Simulation summary

amorphous SiO2 with 4.1 OH per nm², bis(ethylcyclopentadienyl)ruthenium adsorbed on a full inhibitor layer of acetic acid (bound by AcOH + OH* → C2H3O2* + H2O; 3.4 per nm²), 1.45 nm² cell, gas at 10 Pa by transition-state theory on HSE06-D3(BJ)//r2SCAN+rVV10 (remark: not checked against measurements; one patch of a glass that a learned potential made; the slab has a lower form; with estimated vibrations) => log10 of the equilibrium fractional coverage by the intact molecule, ignoring reactions (250 °C) -7.0